First-principles data

[rev-vdW-DF2] Ti(HCl)(NH2)CpCl adsorbed on N/Ti-terminated TiN(100) (remark: close to its periodic image, so may depend on the cell's size; some starts fell apart, so it may be short-lived): shortest adsorbate-to-substrate Ti–N bond distance = 1.93 Å, shortest titanium-titanium bond from adsorbate to surface = 2.76 Å, shortest adsorbate-to-substrate C–Ti bond distance = 2.44 Å, shortest adsorbate-to-substrate Cl–Ti bond distance = 2.74 Å, shortest adsorbate-to-substrate N–Ti bond distance = 2.22 Å, longest carbon-carbon bond length in the adsorbate = 1.47 Å